We ran DFT-r2SCAN on RbReN<sub>2</sub>S in Pbcm, No. 57 and found that its magnetic moment per atom is 0.00 Bohr magnetons per atom.
When BaRu<sub>2</sub>O<sub>6</sub> in Fm-3m, No. 225 is calculated with r²SCAN+rVV10, the magnetic moment per atom is 0.00 Bohr magnetons per atom.